DFT results

Calculations on Br8 Na2 Pb3 (C2/m, no. 12) with r2SCAN shifted to the HSE06 gap + SOC yield an onset of direct absorption at 1 per μm of 3.27 eV, a theoretical onset above band gap of 0.04 eV, an onset of direct absorption at 10 per μm of 3.65 eV, a direct absorption at 589 nm of 0.00 per μm and an efficiency of an ideal solar cell 0.5 μm thick by direct absorption of 2.4 %.

With DFT-r2SCAN, we obtain for Pt2CoAl (I4/mmm) a unscreened plasma energy of free electrons of 5.62 eV, a least unscreened plasma energy over polarisations of 4.81 eV, a lowest plasmon of 18.75 eV, a sunlight absorbed by an opaque piece of 41 %, a daylight through a 10 nm film of 19 % and a width of hyperbolic range of 0.00 eV.

Calculations on Ga1 Pt1 V1 (Cmmm, no. 65) with DFT-r2SCAN yield a resistivity times mean free path along worst axis of 22.8 ×10⁻¹⁶ Ω m² and a spin polarisation of current of -12 %.

Calculations on La4 S2 Se1 Te1 (P2/m, no. 10) with r2SCAN+rVV10 yield a wavelength (dip in reflectance) of 480 nm and a reflectance (dip in reflectance) of 15 %.

With DFT-r2SCAN, we obtain for Al1 Hf2 Rh3 (P-3m1, no. 164) an interband ε2 (0.5 eV) of 104, an interband ε2 (0.75 eV) of 46, an interband ε2 (1 eV) of 26, an interband ε2 (1.25 eV) of 22, an interband ε2 (1.5 eV) of 20 and an interband ε2 (2 eV) of 14.

Calculations on Y2RuB6 (Pbam) with DFT-r2SCAN yield a permittivity at 633 nm (ε1) of 14 and a permittivity at 633 nm (ε2) of 18.

Calculations on Cl6 K1 Li1 Sn1 (P-31c, no. 163) with r2SCAN+rVV10 yield a theoretical least direct gap of 3.65 eV and a theoretical band gap with spin-orbit coupling of 3.63 eV.

Calculations on Ca1 In2 Zn1 (Cmcm, no. 63) with DFT-r2SCAN yield an interband ε2 (3 eV) of 16 and an interband ε2 (5 eV) of 3.7.

Calculations on Cu3 Hf1 Si2 (C2/m, no. 12) with DFT-r2SCAN yield an elastic constant (C44) of 70.8 GPa, an elastic constant (C55) of 79.7 GPa, an elastic constant (C66) of 88.0 GPa, an elastic constant (C15) of -29.8 GPa, an elastic constant (C25) of 8.9 GPa and an elastic constant (C35) of 14.8 GPa.

Calculations on C15H11IO4 (P-1, no. 2) with r2SCAN+rVV10 yield a mean Bader basin volume (C) of 9.9 Å³, a mean Bader basin volume (H) of 6.4 Å³, a mean Bader basin volume (O) of 16.0 Å³ and a mean Bader basin volume (I) of 44.1 Å³.

Calculations on Ca1 Ni1 (R-3m, no. 166) with r2SCAN+rVV10 yield a resistivity times mean free path along worst axis of 27.6 ×10⁻¹⁶ Ω m² and a spin polarisation of current of -20 %.

With DFT-r2SCAN, we obtain for LaCm4N5 (I4) a formation energy of -1.5 eV/atom.

Calculations on Ag1 P2 Pt5 (Immm, no. 71) with DFT-r2SCAN yield an electrons per atom (filled shells, Pt 5d) of 8.9, a band centre from the Fermi level (filled shells, Pt 5d) of -3.90 eV, an electrons per atom (filled shells, Ag 4d) of 9.8, a band centre from the Fermi level (filled shells, Ag 4d) of -4.27 eV, an electrons per atom (filled shells, P 3p) of 3.4 and a band centre from the Fermi level (filled shells, P 3p) of -6.31 eV.

Calculations on Ga2 Mg2 Pd3 (C2/m, no. 12) with DFT-r2SCAN yield an elastic constant (C11) of 166 GPa, an elastic constant (C12) of 72.1 GPa, an elastic constant (C13) of 67.9 GPa, an elastic constant (C22) of 166 GPa, an elastic constant (C23) of 67.3 GPa and an elastic constant (C33) of 196 GPa.

With DFT-r2SCAN, we obtain for La6RuRhIn2 (R-3) a formation energy of -0.5 eV/atom.

With DFT-r2SCAN, we obtain for Cu1 Ni1 Pd6 (C2/m, no. 12) a log moment slope with log volume of 0.36 and a hydrostatic bulk modulus of 176 GPa.